compound  symmetry  method  density of states within about 0.4 eV of the Fermi level [states/eV per atom]
rhombohedral RhPt$_4$  R-3m, #166  DFT-PBEsol  1.531